Simulation summary

DFT-r2SCAN gives a neutral iron-site vacancy (VFe) (6-fold site) in rhombohedral Y3Fe8Ni (space group R-3m) (36-atom host supercell) an avg. 1NN radial relaxation around the defect (+ outward, − inward) of -0.049 Å and a largest displacement of a host atom of 0.176 Å.